Simulation summary

Task: estimate the ωB97M-V//ωB97X-D3(BJ) result for dissociative electron attachment to gas-phase ScCl<sub>3</sub> yielding ScCl<sub>2</sub>⁻ + Cl (remark: not checked against measurements).
Answer: E<sub>th</sub> (thermochemical, 0 K) 3.53 eV

Q: What does scalar-relativistic MP2 give for an isolated pair of neutral Fe and Co atoms (lowest electronic state found, head-on collision, by centre-of-mass energy) (remark: not checked against measurements; far from CCSD(T), as second order isn't enough)?
A: The internuclear separation at closest approach for E = 3 eV is 1.289 Å, the internuclear separation at closest approach for E = 10 eV is 1.218 Å and the internuclear separation at closest approach for E = 30 eV is 1.091 Å.

Task: estimate the PBE0-D3(BJ)//ωB97X-D3(BJ) result for the gas-phase dissociative electron attachment e⁻ + Ta(allyl)Cl4 → Ta(allyl)Cl3 + Cl⁻ (remark: not checked against measurements).
Answer: E<sub>th</sub> (thermochemical, 0 K) -0.25 eV

Task: estimate the harmonic transition-state theory on rev-vdW-DF2 result for the reaction H<sub>2</sub>O* + Cl* → HCl* + OH* on Si-terminated tetragonal MoSi<sub>2</sub>(112) (remark: this method missed its lab check on barriers).
Answer: log10 k<sub>b</sub> (s⁻¹ per site, unit coverages) at 300 °C 12.1

Task: estimate the LAK + Boltzmann transport with a constant relaxation time result for LuAlB4 (space group Cmmm) (r2SCAN structure, axes c < a < b) (remark: the same calculation in r2SCAN missed its lab check on Hall coefficients for a constant mean free path; so anisotropic that a polycrystal's value can lie far from the mean).
Answer: ordinary R<sub>H</sub> at 295 K (H ∥ a, low-field limit, negative if electron-like) -1.24 ×10⁻¹⁰ m³/C, low-field Hall coefficient R<sub>0</sub> for H ∥ b at T = 295 K 2.37 ×10⁻¹⁰ m³/C, low-field ordinary Hall coeff. (295 K, B ∥ c, n-type negative) -5.73 ×10⁻¹⁰ m³/C and ordinary ⟨R<sub>H</sub>⟩ (295 K, B → 0, orientation average) -1.53 ×10⁻¹⁰ m³/C

Task: estimate the DFT (LDA) result for an antiparallel bilayer of SnS2 on GaSe sliding from AbbA BaC to AbbA CbA stacking (sites labeled bottom to top, uppercase for anions and lowercase for cations, strained to the same lattice parameter) (remark: not checked against measurements).
Answer: peak interlayer shear stress (out of AbbA CbA stacking) 414 MPa

Q: What does PBEsol on r2SCAN geometries give for Al at an Zr site in a-Zr<sub>61</sub>Ni<sub>39</sub> (mean of the per-site values) (remark: not checked against measurements; a learned potential made the glass; only 1 site gave a value; sites were chosen for an easy hop of the host's atom)?
A: The defect-pair binding energy with a neighbouring V_Zr (positive: attractive, negative: repulsive) is 0.01 eV.

Task: estimate the r2SCAN+rVV10 result for a free-standing (111) film of 5 cation layers cut from polar orthorhombic (Pca21) Hf0.5Zr0.5O2 (polar axis c, Hf and Zr in alternate planes, with 2 H2O taken up on each face and 1 × (H⁺ taken off on the positive face and H⁺ added on the negative face) per 45 Å² cell) (remark: not checked against measurements).
Answer: longitudinal surface stress along the 7.14 Å edge of the surface cell (negative if compressive) 2.45 N/m, in-plane surface stress normal to the 7.14 Å lattice vector (positive = tensile) 1.40 N/m and absolute shear surface stress along the 7.14 Å lattice vector 0.49 N/m